Simulation summary

Ni₄Au₂CuAgPb₈ (C2/m, #12)
functional: MACE-MPA-0 (machine-learned potential)
average volume per atom: 22.2 Å³ per atom

Bi5SiS5 (C2/m)
functional: WC
remark: doubtful: it includes the strain energy of another functional's geometry
E_form: -0.19 eV/atom

ScAl₅As₅Se (P1, #1)
functional: r2SCAN+SOC
N(E) within ~0.4 eV of E_F: 0.160 states/eV per atom

K₂ZrTaO₆ (Fm3̄m, #225), (001)-plane biaxial strain: +1.5%
functional: LDA
average volume per atom: 13.5 Å³ per atom

NbCr₂Se₅S (Cm, #8), uniaxially strained by +1% along [010], zero transverse strain
functional: r2SCAN+rVV10
calculated band-gap energy: 0.00 eV

Mg₄Zn₂S₃Te₃ (P3m1, #156)
functional: PBEsol
frequency of the lowest Γ-point optical mode (negative values denote imaginary frequencies): 22.33 1/cm

TaCoSi (F4̄3m, #216), lattice fixed to that of WCoSi
functional: PBEsol
total magnetic moment per atom: 0.00 μ_B/atom

Ir₂Cu₄Al (C2/m, #12)
functional: PBEsol
average volume per atom: 12.7 Å³ per atom

C₅H₁₀N₂NiO₈ (P1̄, #2), under 4 GPa pressure
functional: DD-RSH-CAM
highest spin magnetic moment among all atomic sites: 1.826 μ_B

ScPb (Pnma, #62)
functional: r2SCAN
calculated band-gap energy: 0.00 eV

La₂GaAl₂Sn (P6̄m2, #187)
functional: optB88-vdW
remark: doubtful: it includes the strain energy of another functional's geometry
E_form: -0.60 eV/atom

Mn5SeTe4 (I-4m2)
functional: LDA
remark: not the ground state; doubtful: it includes the strain energy of another functional's geometry
E_form: 0.15 eV/atom